| crystal | space group | functional | result |
|---|---|---|---|
| ordered Hg0.25Zn0.75Se0.5Te0.5 | No. 6 | DD-r2SCANH | calculated min. direct gap 1.086 eV |
| Ba3S2Se | No. 164 | TASK | conduction-band effective mass 0.46 mₑ |
| Cu3Au-type ZrIr3 | - | LDA | formation energy per atom -0.77 eV per atom |
| Y3FeNi2 | No. 123 | HSE06 | average volume per atom 19.0 Å3/atom |